## Ca3Ga4Rh4 (space group I-43m)
r2SCAN results
proportion of the equilibrium crystal habit covered by {100} faces: 0.0 %